Computed values

LaSc3Co4Ge2Si2 (space group I4mm) was studied in HSE06, where its D(E) averaged from about 0.4 eV below to about 0.4 eV above EF equals 0.309 states/eV per atom.
AlAgNiHf (space group F-43m) (constrained to the TiNiAgAl lattice) was studied in PBEsol, where its calculated electronic band gap equals 0.00 eV.
Within r²SCAN, TaIr2 (space group Cmcm) (remark: doubtful) is found to have a lattice parameter b of 12.08 angstrom.
Within SG4, GaPd5Zr (space group P4/mmm) is found to have a D(E) averaged from about 0.2 eV below to about 0.2 eV above EF of 0.177 states/eV per atom, a Hill shear modulus of 74.31 GPa, a Young's modulus (Voigt–Reuss–Hill average) of 195.4 GPa, a C11 of 253.1 GPa, a C12 of 140.1 GPa and a C13 of 136.7 GPa.
Within LDA, FeScO3 (space group R-3c) is found to have a magnetization M of 0.20 μB/atom.
Within optB88-vdW, HfO3 (space group Cmcm) (biaxial ε∥ = -1%, (010) plane) is found to have a harmonic mean of the directional hole effective masses of 3.422 mₑ.
ZrTi6Sn4 (space group R-3m) was studied in PET-MAD-S 1.6 (machine-learned potential), where its lowest zone-center optical phonon frequency (negative if imaginary) equals 66.67 cm-1.
AlCaF5 (space group Immm) was studied in PBEsol (remark: doubtful), where its harmonic mean of the directional hole effective masses equals 7.156 mₑ.